Calculated properties

Formula  Symmetry  Functional  Result
intermetallic FeCoPt  C2/m, monoclinic  PBEsol  density of states within about 0.2 eV of the Fermi energy 0.939 states/eV per atom; spin polarization P close to the Fermi level -61.20 %; highest spin moment of any atom 2.739 μ_B
TiSnTe4 (titanium tin telluride)  P3m1, trigonal  LDA  density of states within about 0.2 eV of the Fermi energy 0.617 states/eV per atom
LiSn2C4 (lithium tin carbide)  Amm2, orthorhombic  rev-vdW-DF2  density of states within about 0.2 eV of the Fermi energy 0.256 states/eV per atom
intermetallic Ag3Au3Sn2  Pm, monoclinic  PBEsol  density of states within about 0.2 eV of the Fermi energy 0.275 states/eV per atom